Crystal; Space group; Method; Potassium 3p occupation number per atom; Normalized first moment of the occupied K 3p projected density of states about the VBM [eV]; Thallium 6s occupation number per atom; Normalized first moment of the occupied Tl 6s projected density of states about the VBM [eV]; Thallium 6p occupation number per atom; Normalized first moment of the occupied Tl 6p projected density of states about the VBM [eV]
monoclinic K2Tl3NpO6; C2/m; r2SCAN; 6.0; -12.58; 1.7; -3.74; 0.7; -2.70